Calculations on GeC (space group R-3m) (+2% uniaxial strain along [1-100]) with r²SCAN+D3(BJ) (remark: doubtful) yield an average electron effective mass of 0.30 m0.
In the lab, ZnO (wurtzite, P63mc) at ambient pressure shows an electron mass of 0.27 m_e. With PBEsol, we obtain for ZnO (at 4 GPa) an average electron effective mass of 0.14 m0.